First-principles data

Within r²SCAN on r²SCAN+rVV10 geometries, Yb substituting for Ga at the 180° domain wall on (21-30) in wurtzite GaN (an IDB* with a kink every 2½ cells, whose step moves those kinks, charge 0, one defect per 87 Å² of wall) (remark: not checked against measurements) is found to have an E_b to the domain wall (positive if attractive) of 0.107 eV and an energy difference between the two domains (absolute value) of 0.000 eV.
Within harmonic transition-state theory on r²SCAN+rVV10//rev-vdW-DF2, Si–hfac bond cleavage on Rh(100) (SiOC(CF₃)(CHC(CF₃)(O))* → hfac* + Si*) (hfac: hexafluoroacetylacetonate) (remark: the same calculation in rev-vdW-DF2 missed its lab check on barriers; the barrier may be too low, as DFT didn't follow the whole path) is found to have a 200 °C forward rate constant, log10(k/s⁻¹) of 7.2, a 300 °C forward rate constant, log10(k/s⁻¹) of 8.2, a 400 °C forward rate constant, log10(k/s⁻¹) of 8.9 and a log10(k_rev/s⁻¹) at 300 °C, per site at unit coverages of 3.9.
Within r²SCAN+rVV10, the etch step *OH + *OH → *O + H2O(g) (H2O forming from OH and a neighbouring OH; once the site has reacted with 2 HCl) on bare (010) surface of β-Ga₂O₃ (1.37 nm² cell) (remark: the saddle covers only a later part of the step; the surface is metastable, as it has a lower form; charges from the smooth valence density) is found to have a Bader charge of the reacting H atom at the transition state of 0.69 e.
Within rev-vdW-DF2, WF₆(ads) on clean Ru(10-10) (coverage 1.09 per nm², intact) (remark: the same calculation in r2SCAN+rVV10 missed its lab check) is found to have an adsorption energy (negative if bound) of -1.87 eV.
Within optB88-vdW on rev-vdW-DF2 geometries, an ordered monolayer of the thiol C2H6S (R-SH → RS* + H*, R = ethyl, H* on a surface anion) on bare rutile TiO2(110) (5.23 molecules per nm², 2 per cell) (remark: this kind of calculation missed its lab check; sensitive to the slab's thickness; such changes were mostly too negative; not every molecule is bonded to the surface; protons moved, so the layer isn't quite the equation's product) is found to have a coating-induced vacuum level shift without band bending of -0.32 eV.
Within HSE06 ΔSCF on r²SCAN geometries, a N atom occupying an O lattice site adjacent to a Cl atom occupying an O lattice site (NO–ClO) in cuprite (Cu₂O) (charge 0, atom: Cu with 1 O at 1.88 Å, 1 N at 1.89 Å, 5 Cu at 2.43 to 2.48 Å and 1 Cl at 2.80 Å, part of the defect) (remark: such values missed their lab check, which had only other elements) is found to have a Cu 2p XPS chemical shift relative to the defect-free host of 0.00 eV.
Within r²SCAN ΔSCF on r²SCAN+rVV10 geometries, a Hf atom (in C6H18HfN3; bonded to 3 N, and to 3 Pt of the surface) of the adsorbed product of the step Hf(NMe2)4 → Hf(NMe2)3* + NMe2* on clean Pt(111) (coverage 0.94 per nm²) (remark: its lab check passed, but had no case like this; the program warned about the relaxation's electronic state; its calibration, in a metal, may not carry over; the product may have lower forms; less sure for a transition metal in a compound) is found to have a Hf 4f7/2 binding energy (referenced to the Fermi level, calibrated to one measured line) of 15.03 eV.
Decohesion between adjacent (011) planes in TiSi (space group Pnma, #62) (FeB-type structure, axes b < c < a, cut between atomic planes 0.62 Å apart, with Si outermost on both sides) was studied in r²SCAN+rVV10 on r²SCAN geometries (remark: not checked against measurements; r2SCAN probably overstates the clean faces' magnetism), where its relaxed W_sep (1×1 cell, total for the two surfaces) equals 4.81 J m-2, its rigid W_sep (both faces together, unrelaxed) equals 4.97 J m-2 and its rigid-block cohesive strength estimated at the separation of maximum traction in r2SCAN equals 34.1 GPa.